With r2SCAN, we obtain for ScMnPt6 (P4/mmm) a net magnetic moment of 0.6 μB per atom.
With r2SCAN, we obtain for the La-Ni-Ga-Al compound La₃NiGa₈Al₂ (Pmmm) a plasma frequency of 3.23 eV, a rms Fermi velocity of 5.56 ×10⁵ m/s, a resistivity times mean free path of 27.2 ×10⁻¹⁶ Ω m², a lowest plasma frequency of 1.92 eV, a highest plasma frequency of 3.74 eV and a resistivity times mean free path along best axis of 20.0 ×10⁻¹⁶ Ω m².
With r2SCAN, we obtain for Nb3 O24 P6 Rh1 (R3) an elastic constant (C11) of 127 GPa, an elastic constant (C12) of 18.9 GPa, an elastic constant (C13) of 46.2 GPa, an elastic constant (C33) of 78.3 GPa, an elastic constant (C44) of 56.1 GPa and an elastic constant (C14) of -11.4 GPa.
With HSE06, we obtain for SrCuInSe₃ (strontium copper indium selenide) (P2₁/m) a theoretical band gap of 1.2 eV.
Calculations on Ag₂CuF₄ (silver copper fluoride) (Cmmm) with r2SCAN yield a site moments (Ag) of 0.03 μB and a site moments (Cu) of 0.69 μB.
Calculations on F4 O1 Rb2 Te1 (Cmcm) with r2SCAN yield a distance to the next valence band of 0.00 eV.
Calculations on skutterudite NdOs₄Sb₁₂ with r2SCAN yield a plasma frequency of 1.96 eV, a rms Fermi velocity of 2.41 ×10⁵ m/s and a resistivity times mean free path of 35.9 ×10⁻¹⁶ Ω m².
With r2SCAN, we obtain for the Sr-Ca-Mg compound SrCa₂Mg (P4mm) a resistivity times mean free path along worst axis of 17.0 ×10⁻¹⁶ Ω m².
Calculations on neptunium(IV) chloride (I4₁/amd) with r2SCAN+rVV10 shifted to the HSE06 gap yield an onset of direct absorption at 1 per μm of 2.81 eV, a theoretical onset above band gap of 0.21 eV, an onset of direct absorption at 10 per μm of 3.17 eV, a direct absorption at 589 nm of 0.00 per μm and an efficiency of an ideal solar cell 0.5 μm thick by direct absorption of 6.4 %.
Calculations on Ca1 Ni2 O12 Sr3 W2 (P1) with r2SCAN+U yield a volume of 12 Å³ per atom.
Calculations on K₂UTcO₆ (potassium uranium technetium oxide) (Fm3̄m) with r2SCAN yield a distance to the next valence band of its spin of 0.50 eV.
With r2SCAN, we obtain for V2CrRh (P4/mmm) a net magnetic moment of 0.3 μB per atom.